First-principles data

We ran HSE06 on an O vacancy with added NH near the interface of orthorhombic HfO$_{2}$(100) on amorphous SiO$_{2}$ (0.7 Å beyond interface 1, inside orthorhombic HfO$_{2}$) (remark: one site in one model; a metastable level; the passivant doesn't stay bonded at the defect; its depth differs with its charge; this method missed its lab check) and found that its E(+4/+3) − E$_{v}$, orthorhombic HfO$_{2}$ is 2.24 eV, its E(+3/+2) − E$_{v}$, orthorhombic HfO$_{2}$ is 1.94 eV and its E(+2/+1) − E$_{v}$, orthorhombic HfO$_{2}$ is 2.81 eV. When V_O near the orthorhombic HfO$_{2}$(100)/amorphous Al$_{2}$O$_{3}$ interface (1.3 Å from interface 1 in a-Al$_{2}$O$_{3}$, coordinated by 3 Al) is calculated with HSE06 (remark: one site in one model; a metastable level; includes a wider rearrangement of the stack; not converged with the cell's size; a lower structure may be missing; this method missed its lab check), the E(+2/+1) − E$_{v}$, orthorhombic HfO$_{2}$ is 4.54 eV, the (+2/+1) defect level below E$_{C}$ of o-HfO$_{2}$ is 1.49 eV, the defect level (+2/+1) above E$_{V}$ of a-Al$_{2}$O$_{3}$ is 4.17 eV and the E$_{CBM}$(a-Al$_{2}$O$_{3}$) − ε(+2/+1) is 1.27 eV.